Q³ α-cristobalite SiO<sub>2</sub>(101) surface (4.9 SiOH nm⁻²), band of the bend of CH bonded to two C and O (mixed with the umbrella of CH3 bonded to C; 3 modes per cell) at the reacting site after the step O-SiMe3* + [AlMe2(OiPr)]2 → O-Al2Me3(OiPr)2* + SiMe4 (earlier: SiMe3(NMe2) binds at O-H and loses NMe2 as HNMe2), 1.6 nm² supercell / r2SCAN+rVV10 (remark: such values missed their lab check in r2SCAN+rVV10; the product may have lower forms) / harmonic vibrational frequency of the band's lowest mode 1349 cm^-1 / highest harmonic frequency in the band 1385 cm^-1